compound & space group & case & method & remark & conduction band minimum below the vacuum level [eV] \\
\hline
bismuth selenide bromide & - & selenium-site sulfur in a sheet, 1 in 12 & HSE06 & doubtful & 4.49 \\
KInS & Cmcm & (001) surface, 9.0 Å film & r2SCAN & - & 2.56 \\
Cl3 I1 Pd1 Rb2 & Amm2 & (110) surface plane, 10.3 Å film & PBEsol & - & 3.91 \\
Hf1 Se6 Sn2 & R-3 & two-dimensional structure, 2 layers & HSE06+D3 & - & 5.58 \\
InSbS & Cm & sheet, 1 layer & LDA & doubtful & 5.42 \\
F6 Ga1 In1 Mn1 & P312 & (11-20) surface plane, 10.9 Å film & HISS & - & 2.26 \\
As & P-3m1 & sheet, 2 layers & LDA+SOC & - & 4.45 \\
InSbTe2 & R3m & (11-20) surface, 10.7 Å film & MGGAC & - & 4.20 \\
Cd2 Hg1 Se2 Te1 & Imm2 & (100) surface plane, 11.0 Å film & HSE12+SOC & - & 4.12 \\
Cl6 Cu2 Mo1 & - & two-dimensional structure & HISS & - & 5.99 \\
scandium orthoniobate & C2/m & (110) surface plane, 7.4 Å film & PBEsol & - & 3.42 \\
As1 Ba1 F1 Mg1 & - & (100) surface slab, about 11 Å thick (on the ordered crystal's own axes), with P for the outermost As & PBEsol & - & 2.34 \\
Rh1 Sb1 Se4 & C2/m & two-dimensional structure, 4 layers & HSE06+D3 & - & 4.87 \\
NaO2 & Pa-3 & (110) surface, 7.7 Å film & r2SCAN & - & 3.07 \\
I6 Mn1 Sb1 Tl1 & P312 & (11-20) surface plane, 15.0 Å film & r2SCAN & - & 3.86 \\
K2HgTe2 & C2/m & (010) surface, 10.6 Å film & LDA & - & 3.35 \\